{"formula": "amorphous phase of InGaZnO4 (270 K/ps quench)", "case": "Zn atom (bonded to 4 O; 3.74 Å from the defect) at an O vacancy (charge 0; the missing O was bonded to 1 In and 2 Ga; nearest metals Ga at 1.4 Å, Ga at 1.5 Å, In at 2.3 Å, In at 3.3 Å and In at 3.7 Å)", "xc": "HSE06 on r2SCAN geometries", "remark": "such values missed their lab check; a learned potential made the glass; includes a lasting rearrangement of the glass", "QCC C_Q for Zn-67 [MHz]": 33.1}